{"compound": "monoclinic BiSrBaSbO6", "space_group": "Cm", "method": "BLYP", "remark": "doubtful: it includes the strain energy of another functional's geometry", "enthalpy of mixing ΔH_mix from the C2/m end members Ba2BiSbO6 and Sr2BiSbO6 [meV/atom]": 7.538}